At the PET-OMat-S (machine-learned potential) level, the (11-20) surface of NiAs-type PtBi (space group P63/mmc) (4.4 Å film) shows a surface energy γ of 0.37 J m⁻².